First-principles data

C-type O<sub>3</sub>Sc<sub>2</sub>, aluminum at an interstitial site, growth conditions chosen to minimise the dopant's formation energy, Al chemical potential -0.14 eV referenced to the element by r2SCAN with HSE06 band edges (remark: a lower state may be missing; an unsure finite-size correction; not checked against measurements) => formation energy at the VBM for charge state +3 -8.42 eV, midgap formation energy 0.12 eV
2H-Se<sub>2</sub>W, calcium incorporated on the tungsten sublattice, growth conditions chosen to minimise the dopant's formation energy, chemical potentials of -4.65 eV (Ca) and -1.83 eV (W) referenced to the elements by r2SCAN+rVV10 with HSE06 band edges (remark: not checked against measurements) => formation energy at the VBM for charge state 0 4.38 eV, formation energy at the VBM for charge state -1 4.69 eV, formation energy at the VBM for charge state -2 5.74 eV, midgap formation energy 3.94 eV